Computed values

Task: estimate the TASK result for O_i near the a-HfO2/a-InGaZn4O7 interface (position 0.1 Å into a-InGaZn4O7 from interface 2, 2 O nearest neighbours at charge +2, 1 Ga + 1 Hf + 1 Zn nearest neighbours at charge -2) (remark: one site in one model; one charge is only metastable; the glass itself may hold the carrier; the same calculation in HSE06 missed its lab check).
Answer: thermodynamic charge-state transition energy (+2/+1) measured from the valence band top of amorphous InGaZn4O7 -0.72 eV

Q: What does TASK give for N substituting for O near the a-Al2O3/a-InGaZn4O7 interface (2.2 Å from interface 1 in a-InGaZn4O7, coordinated by 4 Zn) (remark: one site in one model; one charge is only metastable; the glass itself may hold the carrier; includes a wider rearrangement of the stack; not converged with the cell's size; the same calculation in HSE06 missed its lab check)?
A: The thermodynamic charge-state transition energy (+4/+3) measured from the valence band top of amorphous InGaZn4O7 is -0.28 eV.